{"formula": "CsCl-type CsBr", "sg": "Pm-3m", "case": "at 2 GPa", "xc": "PBE0", "computed smallest direct gap [eV]": 6.505, "experiment": "CsBr (Pm-3m) at ambient pressure: band gap = 7.18 eV"}
{"formula": "TiSiC2", "sg": "P3m1", "case": "+1% uniaxial strain along [1-100]", "xc": "GGA-PBEsol", "shear modulus (Hill average) [GPa]": 77.30, "Young's modulus (Hill average) [GPa]": 202.1, "energy relative to the unstrained cell [meV/atom]": 0.837, "uniaxial stress, positive in tension [GPa]": 2.379, "Poisson's ratio (Hill average)": 0.307, "longitudinal speed of sound in a polycrystal [km/s]": 8.770}
{"formula": "Ti₃Pt", "sg": "No. 223", "xc": "r²SCAN", "density of states within about 0.2 eV of the Fermi level [states/eV per atom]": 1.150}
{"formula": "ZnSiN₂ (zinc silicon nitride)", "sg": "No. 156", "case": "-1% isotropic strain within the (0001) plane", "xc": "PBEsol+U", "hole mass (harmonic mean over directions) [m_e]": 0.727, "energy relative to the unstrained cell [meV/atom]": 3.095, "mean in-plane stress, positive in tension [GPa]": -4.482}
{"formula": "MgZn3Se4", "sg": "Cm", "xc": "PET-OMAD-S (machine-learned potential)", "transverse speed of sound in a polycrystal [km/s]": 2.151, "elastic Debye temperature [K]": 251.3}
{"formula": "ZrNbC₂", "sg": "No. 123", "case": "m/n superlattice, m = 1, n = 1", "xc": "r²SCAN", "volume [Å³/atom]": 12.1}
{"formula": "cristobalite-type boron phosphate", "sg": "No. 82", "xc": "GGA-PBEsol", "computed band gap [eV]": 7.34}
{"formula": "TiRuCN", "sg": "No. 123", "case": "constrained to the TiHfCN lattice", "xc": "DFT-LDA", "density of states within about 0.2 eV of the Fermi level [states/eV per atom]": 1.044, "mean Fermi velocity [10⁵ m/s]": 2.641, "spin polarisation near the Fermi level [%]": -11.52, "largest spin moment on one atom [μB]": 0.399}
{"formula": "cubic aluminum nitride", "sg": "No. 216", "xc": "GGA-PBEsol", "remark": "doubtful", "hole mass (harmonic mean over directions) [m_e]": 0.653}
{"formula": "ZrAg", "sg": "P4/nmm", "case": "on the lattice of TiAg", "xc": "r²SCAN", "resistivity from phonons at 300 K (in the basal plane) [μΩ cm]": 11.95, "electrons' mean free path at 300 K [nm]": 12.22}
{"formula": "B2 cesium iodide", "xc": "AM05", "bulk modulus [GPa]": 12, "experiment": "bulk modulus = 13 GPa (cubic, 293 K, polycrystal average from single-crystal data)"}
{"formula": "NiB (nickel monoboride)", "sg": "No. 62", "xc": "PET-OMAD-S (machine-learned potential)", "remark": "without LO-TO splitting", "highest zone-center phonon frequency [cm-1]": 782}
{"formula": "ThCr2Si2-type BaCu₂S₂", "case": "+1.5% isotropic strain within the (001) plane", "xc": "GGA-PBEsol", "remark": "doubtful", "mean in-plane stress, positive in tension [GPa]": 1.829}
{"formula": "AlB2-type yttrium diboride", "xc": "r²SCAN", "resistivity times mean free path, ρλ (in the basal plane) [10⁻¹⁶ Ω m²]": 11.17, "resistivity times mean free path, ρλ (along c) [10⁻¹⁶ Ω m²]": 14.98}
{"formula": "MgPbSnSe₃", "sg": "No. 156", "xc": "PET-OMAD-S (machine-learned potential)", "formation energy [eV/atom]": -0.72}
{"formula": "tetragonal YC2", "sg": "I4/mmm", "xc": "DFT-LDA", "density of states within about 0.2 eV of the Fermi level [states/eV per atom]": 0.245, "mean Fermi velocity [10⁵ m/s]": 9.773}